formula & system & theory & remark & result \\
\hline
thermal ALD of TiSi2 on Si-terminated C54-TiSi2(111) from Ti(N(CH3)2)2Cl2, then SiCl4, then H2 & doses: 10 Pa for 2 s then 100 Pa for 10 s then 100 Pa for 10 s, with 5 s purges & a mean-field microkinetic model on r²SCAN+rVV10//rev-vdW-DF2 (worse than guessing on published processes) & this model missed its lab check; growth from the precursor alone may be false; the model has no sink for the precursor's carbon, so any that stays limits growth; saturation is unsure, as dense layers rebuild the surface; no growth of TiSi2, with solid TiN favoured; that may be false, as this functional puts deposition too far uphill & net growth per cycle (GPC) of Si at 200 °C 0.00 atoms/nm²; net growth per cycle (GPC) of Ti at 200 °C 0.00 atoms/nm² \\
thermal ALD of TaSi2 on Si-terminated TaSi2(10-12) from TaBr5, then SiH3N(CH3)2 & doses: 10 Pa for 2 s then 100 Pa for 10 s, with 5 s purges & a mean-field microkinetic model on optB88-vdW//rev-vdW-DF2 (worse than guessing on published processes) & this model missed its lab check; some by-products' volatility is assumed; saturation is unsure, as dense layers rebuild the surface; no growth of TaSi2, with solid SiC favoured; that may be false, as this functional puts deposition too far uphill & net growth per cycle (GPC) of Si at 100 °C 0.00 atoms/nm²; net growth per cycle (GPC) of Ta at 100 °C 0.00 atoms/nm² \\
thermal ALD of WSi2 on Si-terminated tetragonal WSi2(112) using WCl6 and then SiH2Cl2 & doses: 10 Pa for 2 s then 100 Pa for 10 s, with 5 s purges & a mean-field microkinetic model on RPBE//rev-vdW-DF2 (worse than guessing on published processes) & this model missed its lab check; some by-products' volatility is assumed; saturation is unsure, as dense layers rebuild the surface; etching; that may be false, as this functional puts deposition too far uphill; etching may be this functional's error & net growth per cycle (GPC) of Si at 400 °C -4.3 atoms/nm²; net growth per cycle (GPC) of W at 400 °C -2.1 atoms/nm² \\